First-principles data

When the (101) surface of MoCo3Al2 (P4/mmm) (5.2 Å film) is calculated with HSE06, the calculated band gap is 0.00 eV.
When a free-standing 2D crystal of Mo<sub>2</sub>S<sub>3</sub>Te (C2/m, #12) (1 layer thick) is calculated with HSE06+D3, the calculated band gap is 2.04 eV.
When YPt<sub>2</sub>Cu (I4/mmm, #139) is calculated with HSE06, the density of states within about 0.2 eV of the Fermi level is 0.257 states/eV per atom and the mean Fermi velocity is 8.020 10⁵ m/s.
We ran LDA (VWN) on HfRuCoAl (F-43m, #216) and found that its density of states within about 0.4 eV of the Fermi level is 0.265 states/eV per atom.
We ran HSE06 on Mg<sub>3</sub>La<sub>3</sub>PdIn<sub>2</sub>(10-10) surface (P-62m, #189) (13.2 Å thick film) and found that its calculated band gap is 0.00 eV.
We ran r²SCAN+D3(BJ) on a free-standing 2D crystal of SbSeCl (P3m1, #156) (1 layer thick) and found that its mean distance to the nearest neighbour is 2.804 Å, its height between the outermost atoms is 3.253 Å and its lattice constant a is 3.984 Å.
When Hf<sub>2</sub>TiS<sub>4</sub>Se<sub>2</sub> (C2/m, #12) is calculated with optPBE-vdW (remark: doubtful: the gap is so narrow that the bands may be inverted), the mean electron mass is 0.47 electron masses.
When α-NdB<sub>3</sub>O<sub>6</sub> is calculated with r2SCAN, the net moment is 0.30 μB per atom.
We ran PBEsol on a neutral Ba self-interstitial in Ba<sub>2</sub>Rh<sub>5</sub>Ge<sub>4</sub> (Fmmm, #69) (33-atom host supercell) and found that its density of states within about 0.4 eV of the Fermi level is 0.379 states/eV per atom.
When Pb<sub>3</sub>Sn<sub>2</sub>Se<sub>5</sub>(010) surface (Immm, #71) (9.1 Å thick film) is calculated with GAM, the electron affinity is 3.54 eV.
When a substitutional Si impurity at the Ge site in CdZnGeO<sub>4</sub> (I2<sub>1</sub>2<sub>1</sub>2<sub>1</sub>, #24) (substitution level 1/4) is calculated with rSCAN (remark: doubtful: it includes the strain energy of another functional's geometry), the substitution energy is -3.53 eV.
When a neutral Ag self-interstitial in KAgRuCl<sub>6</sub> (P312, #149) (27-atom host supercell) is calculated with HSE06, the calculated gap between filled and empty levels is 0.332 eV, the net spin moment of the cell is 5 μB and the largest spin moment on one atom is 1.401 μB.
When Pd<sub>2</sub>Au<sub>2</sub>Bi (P4/mbm, #127) is calculated with PBEsol, the density of states within about 0.2 eV of the Fermi level is 0.485 states/eV per atom, the elastic constant C11 is 147.3 GPa, the elastic constant C12 is 151.3 GPa, the elastic constant C13 is 132.7 GPa, the elastic constant C33 is 137.3 GPa and the elastic constant C44 is 65.40 GPa.
When MgYPd<sub>4</sub>Sn<sub>2</sub>(10-10) surface (R-3m, #166) (5.3 Å thick film) is calculated with r²SCAN+SOC, the density of states within about 0.2 eV of the Fermi level is 0.456 states/eV per atom.
When SrCu<sub>2</sub>Se<sub>2</sub>(11-20) surface (P-3m1, #164) (6.2 Å thick film) is calculated with HISS, the calculated band gap is 2.26 eV.
We ran PET-OMat-S (machine-learned potential) on KLi<sub>2</sub>ScSb<sub>2</sub> (C2/m, #12) and found that its bulk modulus is 26 GPa.
We ran HSE06 on In<sub>3</sub>ScO<sub>6</sub> (R-3, #148) and found that its energy of formation is -2.16 eV per atom.
When the (10-10) surface of La2Rh3Ge (P63/mmc) (14.6 Å film) is calculated with rev-vdW-DF2, the density of states within about 0.2 eV of the Fermi level is 0.664 states/eV per atom.
When Pb4CdTe5 (C2/m) is calculated with HSE06, the calculated smallest direct gap is 1.181 eV.
We ran r2SCAN on the (010) surface of Y2Se2Te (Immm) (8.4 Å film) and found that its surface energy is 0.41 J/m².
When a free-standing 2D crystal of MnSnSe<sub>4</sub> (P2/m, #10) (1 layer thick) is calculated with r²SCAN+rVV10 (remark: doubtful), the work function is 5.89 eV.
When Zn substituting for Cr (4-fold site) in CuCr5Se8 (I-4m2) (1 in 10) is calculated with r2SCAN, the density of states within about 0.4 eV of the Fermi level is 0.273 states/eV per atom, the spin polarisation near the Fermi level is 69.79 %, the net spin moment of the cell is 26.03 μB and the largest spin moment on one atom is 3.333 μB.
We ran rev-vdW-DF2 on Sc<sub>2</sub>CS(11-20) surface (P6<sub>3</sub>/mmc, #194) (5.1 Å thick film) and found that its electron affinity is 3.79 eV.
When a substitutional Pb impurity at the Mo site in La<sub>2</sub>MoO<sub>6</sub> (I4<sub>1</sub>/acd, #142) (substitution level 1/4) is calculated with PBEsol, the net spin moment of the cell is 2 μB and the largest spin moment on one atom is 0.162 μB.
When IrAl<sub>2</sub>O<sub>6</sub> (P4<sub>2</sub>/mnm, #136) is calculated with HISS, the density of states within about 0.4 eV of the Fermi level is 0.197 states/eV per atom.
We ran PBEsol on a neutral Mg vacancy in MgFe3C (Pm-3m) (35-atom cell) and found that its density of states within about 0.4 eV of the Fermi level is 0.868 states/eV per atom, its spin polarisation near the Fermi level is -54.44 %, its net spin moment of the cell is 30.31 μB and its largest spin moment on one atom is 1.531 μB.
We ran r2SCAN on SnO<sub>2</sub> (P-3m1, #164) and found that its mean electron mass is 0.29 electron masses. When SnO2 (P42/mnm) is measured, the electron mass is 0.3 m_e (density-of-states).
We ran PBEsol on Cd substituting for Mg in MgRhGa (P31m) (1 in 9) and found that its density of states within about 0.4 eV of the Fermi level is 0.383 states/eV per atom.
When a sheet of CdCl2 (R-3m) (3 layers) is calculated with vdW-DF-cx, the ionization potential is 8.02 eV.
We ran PBEsol on Cs<sub>2</sub>TlSb (Imm2, #44) and found that its volume is 43.2 Å³ per atom.
When a (100) film of SrTeO4 (about 8 Å thick) is calculated with HSE06, the electron affinity is 4.70 eV.
We ran HSE06 on L12-ordered Au<sub>3</sub>Cu(311) surface (7.2 Å thick film) and found that its density of states within about 0.2 eV of the Fermi level is 0.221 states/eV per atom.